Si(100)-(2×1), with one H on each dimer atom, band of the rock of CH3 bonded to Al (the 2nd highest in wavenumber of 3 such; 2 modes per cell) at the reacting site after the step Si-H* + AlMe3 → Si-AlMe2* + CH4, 1.2 nm² cell by rev-vdW-DF2 (remark: the product may have lower forms) → intensity-weighted band center in the harmonic approximation 637 cm^-1
α-quartz SiO₂, defect pair of a Mg substitutional on Si and a B substitutional on Si, charge -1, C1 symmetry, local vibrational mode: the 2nd highest of 4 by PBEsol at r2SCAN's lattice (remark: its lab check passed, but had no case like this) → harmonic frequency ω 1347 cm^-1